When thermal atomic layer deposition of Ir by sequential exposure of Ir(111) to (η⁵-C₅H₄Et)Ir(η⁴-1,5-C₈H₁₂) and N2O (doses: 10 Pa for 2 s then 100 Pa for 10 s, with 5 s purges, cod: 1,5-cyclooctadiene) is calculated with a mean-field microkinetic model on optB88-vdW//rev-vdW-DF2 (worse than guessing on published processes) (remark: this model missed its lab check; the model has no sink for the precursor's carbon, so any that stays limits growth; no growth of Ir, with solid C favoured; that may be false, as this functional puts deposition too far uphill; not yet steady), the net Ir atom uptake per ALD cycle at 100 °C is 0.00 atoms/nm².